DFT results

According to hybrid DFT (HSE06), interstitial Fe in α-quartz SiO2 (P3221) (net spin 3 μB at charge +1 and 4 μB at charge 0, in a metastable form at charge +1) has a ΔQ (+1/0) of 13.75 amu^½ Å and a largest atomic displacement between the +1 and 0 charge states of 1.33 Å. At the HISS level, a vacancy–phosphorus defect pair (v_Si–P_C) in 4H-silicon carbide (on the hexagonal site of C and the quasi-cubic site of Si, net spin 1 μB at charge -2 and 0 μB at charge -3, in a metastable form at charge -3) (remark: the same atoms are lower as another defect) shows a ΔQ (-2/-3) of 0.80 amu^½ Å and a largest atomic displacement between the -2 and -3 charge states of 0.06 Å. At the hybrid DFT (HSE06) level, interstitial H near the interface of amorphous HfO2 on amorphous In3GaZn2O8 (5.6 Å into the amorphous HfO2 from interface 2, bonded to 1 Hf + 1 O at charge +1, bonded to 2 Hf at charge -1) (remark: one site in one model; one charge is only metastable; this method missed its lab check; includes rebonding) shows a ΔQ (+1/-1) of 13.4 amu^½ Å. According to hybrid DFT (HSE06), Ag on Si's site in diamond cubic Si (Fd-3m) (net spin 1 μB at charge 0 and 2 μB at charge -1) (remark: the spin is unsure) has a ΔQ (0/-1) of 1.73 amu^½ Å and a largest atomic displacement between the 0 and -1 charge states of 0.11 Å.